Calculated properties

* Al6Co4NbTa in I4/mmm, +1% biaxial strain in the (100) plane, other dimensions held: PBEsol lowest optical phonon at the zone centre (negative if imaginary) 111.6 cm⁻¹